DFT results

At the DFT (r2SCAN) level, In₄IrLa₁₂ (Im3̄m) (spin-restricted) shows a mass density of 6.97 g cm⁻³, an E_coh per atom of 4.19 eV/atom and a total density of states (TDOS) at EF of 1.288 per eV per atom.

According to r²SCAN+rVV10, TaKN₂ (R3̄m) (spin-restricted) has a mass density of 7.61 g cm⁻³ and an E_coh per atom of 5.77 eV/atom.

At the r²SCAN+rVV10 level, RbHTe₂O₆F₂ (P1) shows a mass density of 4.20 g cm⁻³, an energy relative to competing phases of 33 meV per atom and an E_coh per atom of 3.73 eV/atom.

At the r²SCAN+rVV10 level, Cs₂GeSb₂ (Ibam) shows a mass density of 4.46 g cm⁻³, an energy relative to competing phases of 36 meV per atom and an E_coh per atom of 2.70 eV/atom.

At the DFT (r2SCAN) level, Ac₃SiN₄F (I4/mcm) shows a mass density of 9.15 g cm⁻³, an energy relative to competing phases of 62 meV per atom and an E_coh per atom of 5.78 eV/atom.

According to DFT (r2SCAN), Hf₆Rb₂C₃O₆ (P2₁/c) has a mass density of 8.95 g cm⁻³, an E_coh per atom of 7.02 eV/atom and a total density of states (TDOS) at EF of 0.148 per eV per atom.

According to r²SCAN+U, CaMnP₂O₈ (C2/m) has a mass density of 3.41 g cm⁻³ and an energy relative to competing phases of -2 meV per atom.

According to r²SCAN+rVV10, Cu2GeI4 (R-3m) has a mass density of 5.57 g cm⁻³, an energy relative to competing phases of 10 meV per atom and an E_coh per atom of 2.82 eV/atom.

According to DFT (r2SCAN), La4SnBiON (Pmn21) has a mass density of 6.43 g cm⁻³, an energy relative to competing phases of 76 meV per atom and an E_coh per atom of 5.32 eV/atom.

According to DFT (r2SCAN), Ca2Th2C5 (Pbam) has a mass density of 6.42 g cm⁻³, an energy relative to competing phases of 121 meV per atom, an E_coh per atom of 6.23 eV/atom and a total density of states (TDOS) at EF of 0.49 per eV per atom.

At the r²SCAN+rVV10 level, BaTaO₂N (barium tantalum oxynitride) (Cmc2₁) shows a mass density of 8.43 g cm⁻³ and an E_coh per atom of 6.87 eV/atom.

At the DFT (r2SCAN) level, YLiC₃Te₂ (P2₁/m) shows a mass density of 4.37 g cm⁻³, an energy relative to competing phases of 32 meV per atom, an E_coh per atom of 5.57 eV/atom and a total density of states (TDOS) at EF of 0.02 per eV per atom.